{"formula": "Fe4Cu5", "sg": "I4/mmm, No. 139", "xc": "MACE-MPA-0 (machine-learned potential)", "lowest q = 0 optical phonon frequency ν_opt (minus sign if imaginary) [cm⁻¹]": 104.5}
{"formula": "ordered MgBr0.5I1.5", "sg": "Pm, No. 6", "xc": "r²SCAN+D3(BJ)", "lowest q = 0 optical phonon frequency ν_opt (minus sign if imaginary) [cm⁻¹]": 66.71}
{"formula": "InAlPSb", "sg": "Pmm2, No. 25", "case": "at a pressure of 0.5 GPa", "xc": "PBEsol", "lowest q = 0 optical phonon frequency ν_opt (minus sign if imaginary) [cm⁻¹]": 61.94, "mean κ_lat (T = 300 K) [W/m-K]": 17.68, "average lattice thermal conductivity of the isotopically pure crystal at 300 K [W/m-K]": 17.81}
{"formula": "Sr5MgS6", "sg": "C2/m, No. 12", "case": "+1.2% strain applied along the [010] axis", "xc": "r²SCAN", "lowest q = 0 optical phonon frequency ν_opt (minus sign if imaginary) [cm⁻¹]": 78.93}
{"formula": "CdBe3Se3Te", "sg": "R3m", "xc": "HSE06", "lowest q = 0 optical phonon frequency ν_opt (minus sign if imaginary) [cm⁻¹]": 78.06}
{"formula": "Ca3NSb", "sg": "Pm-3m, No. 221", "case": "at a pressure of 4.5 GPa", "xc": "PBEsol", "lowest q = 0 optical phonon frequency ν_opt (minus sign if imaginary) [cm⁻¹]": 119.5, "mean κ_lat (T = 300 K) [W/m-K]": 8.201, "average lattice thermal conductivity of the isotopically pure crystal at 300 K [W/m-K]": 8.402}
{"formula": "Ga2Al2N3P", "sg": "P3m1, No. 156", "case": "at a pressure of 5 GPa", "xc": "PET-OMat-S (machine-learned potential)", "lowest q = 0 optical phonon frequency ν_opt (minus sign if imaginary) [cm⁻¹]": 92.59}
{"formula": "ordered Sc0.5Al0.5N", "sg": "P4/nmm, No. 129", "xc": "r²SCAN", "lowest q = 0 optical phonon frequency ν_opt (minus sign if imaginary) [cm⁻¹]": 110.5}